First-principles data

C14 NbFe2, shear strain of +2.25% between the [0001] and [1-100] directions / PET-OMat-S (machine-learned potential) / strain energy 1.259 meV/atom / tangential stress 1.364 GPa
Co2Pt3PdNi2 (space group Pmm2), -3% biaxial strain parallel to (100), zero out-of-plane strain / EAM (force field) / strain energy 34.64 meV/atom / mean in-plane stress σ_∥ (positive = tensile) -15.41 GPa
HgZn3Se2Te2 (space group Pmm2), [100] axis strained by +1.5%, remaining dimensions unchanged / PET-MAD-S 1.6+D3(BJ) (machine-learned potential) / strain energy 1.616 meV/atom / longitudinal stress in uniaxial tension (+) or compression (−) 1.273 GPa
Li2Ga2Se3S (space group Cm), biaxially strained by -1% in the (001) plane / DFT-PBEsol / strain energy 0.742 meV/atom / mean in-plane stress σ_∥ (positive = tensile) -0.526 GPa
TaTi4C5 (space group R-3m), biaxially strained by +1.5% in the (0001) plane / PET-MAD-S 1.6 (machine-learned potential) / strain energy 7.066 meV/atom / mean in-plane stress σ_∥ (positive = tensile) 7.199 GPa
BaSrTi2O6 (space group Cm), +1.5% shear strain between [100] and [010] / PET-OMat-S (machine-learned potential) / strain energy 0.089 meV/atom / tangential stress 0.114 GPa
Sr2CuO2I2 (space group I4/mmm), -2.4% uniaxial strain along [110], other dimensions held / PBE+D3(BJ) / strain energy 5.403 meV/atom / longitudinal stress in uniaxial tension (+) or compression (−) -3.127 GPa
Ga3P2As (space group Imm2), ε_[001] = +1.2%, uniaxial / GFN1-xTB (tight binding) / strain energy 0.699 meV/atom / longitudinal stress in uniaxial tension (+) or compression (−) 0.828 GPa